Crystal, Symmetry, Method, Remark, Result
AlAu2NaF6, R-3, r2SCAN+rVV10, doubtful, direction-averaged hole mass m_h (harmonic mean) 4.559 m_e
AlInLi2SeS3, P1, DFT-PBEsol, -, direction-averaged hole mass m_h (harmonic mean) 0.701 m_e; modulus of rigidity (Hill average) 17.74 GPa; Young's modulus (Voigt–Reuss–Hill average) 46.55 GPa; largest normal-mode wavenumber at the simulation cell's Brillouin-zone center 426.7 cm^-1; ΔH_mix relative to Li2InAlSe4 (I-4) and Li2InAlS4 (I-4) 2.366 meV per atom; Poisson's ratio (Hill) 0.312